First-principles data

Calculations on a neutral oxygen vacancy (3-fold site) in NaO2Ti (R3m, rhombohedral) (28-atom cell) with r2SCAN+D3(BJ) yield an electronic density of states near the Fermi level (within about 0.4 eV) of 0.455 states/eV per atom.
Calculations on a nanosheet of InS (P63/mmc, hexagonal) (1 layer) with LDA (remark: doubtful: it includes the strain energy of another functional's geometry) yield a formation enthalpy of -0.57 eV per atom.
Calculations on N2TiZr (11-20) (R-3m, rhombohedral) (4.7 Å film) with PBE yield a work function Φ of 3.08 eV.
With r2SCAN, we obtain for I substituting for Te in a sheet of BiSbSe2Te (25% I) (remark: doubtful: the moment doesn't fit the electron count, so bands are partly filled on this k-mesh) a net spin magnetisation per cell of 0.556 μB and a maximum spin magnetic moment on a single atom of 0.040 μB.